Calculations on trigonal Bi₂KLaLi₂ (space group P3̄m1) with DFT (PBEsol) yield a ΔH_f of -0.7 eV per atom.

With HSE06 hybrid DFT, we obtain for tetragonal NiPt₆Ru (space group P4/mmm) (remark: doubtful: it includes the strain energy of another functional's geometry) a ΔH_f of -0.2 eV per atom.

Calculations on hexagonal Mo₂Se₄Te₂W (space group P6̄m2) with r2SCAN+D3(BJ) yield a ΔH_f of -0.5 eV per atom.

With r2SCAN+D3(BJ), we obtain for trigonal CuP₂S₆Y (space group P3̄1c) a ΔH_f of -0.9 eV per atom.

With SevenNet-l3i5 (machine-learned potential), we obtain for hexagonal BaGeO₆Te (space group P6̄c2) a ΔH_f of -1.8 eV per atom.

With r2SCAN meta-GGA, we obtain for orthorhombic InZr₅ (space group Cmmm) a ΔH_f of -0.2 eV per atom.

Calculations on orthorhombic Fe₂Pt₇ (space group Fmmm) with HSE06 hybrid DFT yield a ΔH_f of -0.4 eV per atom.

With GAM, we obtain for cubic Al₂NiRh (space group Fm3̄m) a ΔH_f of -0.8 eV per atom.